Computed values

With HSE06+BSE, we obtain for K2NiF4-type Ba2ZrO4 (under an applied pressure of 6 GPa) a n_BSE(589 nm) of 2.175.
With PBEsol, we obtain for PdP2O6 (Pmna) (+1.5% uniaxial strain along [100]) (remark: without LO-TO splitting) a maximum zone-center phonon frequency (no LO-TO splitting) of 1167 cm⁻¹.